Calculated properties

According to r2SCAN meta-GGA, Ag5Sn [R32, rhombohedral] has an energy of formation of 0.01 eV per atom.
At the TPSS level, Pd6SnPb [Fm-3m, cubic] (remark: doubtful: it includes the strain energy of another functional's geometry) shows an energy of formation of -0.41 eV per atom.
According to DFT (PBEsol), BaSr3SbBr5 [Imm2, orthorhombic] has an energy of formation of -2.01 eV per atom.
At the DFT (PBEsol) level, Ca3NAs [P6_3/mmc, hexagonal] shows an energy of formation of -1.07 eV per atom.
At the SOGGA level, LaScO3 [R3c] (remark: doubtful: it includes the strain energy of another functional's geometry) shows an energy of formation of -3.55 eV per atom.
According to BEEF-vdW, MoFeCoSi [F-43m] has an energy of formation of -0.16 eV per atom.
At the DFT (PBEsol) level, LiNa2BiBr6 [R3, rhombohedral] shows an energy of formation of -1.36 eV per atom.
At the DFT-LDA level, TaNbCo [Fmmm] (remark: doubtful: it includes the strain energy of another functional's geometry) shows an energy of formation of -0.24 eV per atom.
According to HSE06 hybrid DFT, CaCu2GaAl [I-4m2, tetragonal] has an energy of formation of -0.27 eV per atom.
At the rev-vdW-DF2 level, Pd4InGaAl4 [C2/m, monoclinic] (remark: doubtful: it includes the strain energy of another functional's geometry) shows an energy of formation of -0.60 eV per atom.
At the PET-OMat-S (machine-learned potential) level, full-Heusler Ba2AuSb shows an energy of formation of -0.93 eV per atom.
According to r2SCAN meta-GGA, Ta2VRh [P4/mmm] has an energy of formation of -0.33 eV per atom.
At the DFT (PBEsol) level, LaCu2SnGe [I4mm] shows an energy of formation of -0.52 eV per atom.
According to DFT (PBEsol), Cs3Li2Br5 [Imm2] has an energy of formation of -1.81 eV per atom.
According to r2SCAN meta-GGA, ordered Cs0.75Rb0.25Te [Pm, monoclinic] has an energy of formation of -1.07 eV per atom.
According to r2SCAN meta-GGA, MgSiO3 post-perovskite [Cmcm] has an energy of formation of -2.87 eV per atom. In experiments on MgSiO3 (phase not stated), the formation enthalpy is -370.2 kcal/mol (298 K).
At the PET-MAD-S 1.6 (machine-learned potential) level, ZrVB4 [P6/mmm] shows an energy of formation of -0.91 eV per atom.
At the PET-MAD-S 1.6 (machine-learned potential) level, silver(II) hexafluoroantimonate [P-1, triclinic] (remark: doubtful: it includes the strain energy of another functional's geometry) shows an energy of formation of -2.20 eV per atom.
At the r2SCAN meta-GGA level, Cd3ZnSe2Te2 [Amm2, orthorhombic] shows an energy of formation of -0.64 eV per atom.
At the r2SCAN+D3(BJ) level, Na3Ba3P2Sb [P-62m, hexagonal] shows an energy of formation of -1.01 eV per atom.
At the DFT (PBEsol) level, Ba2NCl [R-3m, rhombohedral] shows an energy of formation of -1.43 eV per atom.
According to AM05, Heusler TiRu2Al [Fm-3m, cubic] (remark: doubtful: it includes the strain energy of another functional's geometry) has an energy of formation of -0.71 eV per atom.
According to optB88-vdW, In3P2N [Imm2, orthorhombic] has an energy of formation of -0.13 eV per atom.
At the r2SCAN+D3(BJ)-ATM level, TiAsPS6 [R3] shows an energy of formation of -0.63 eV per atom.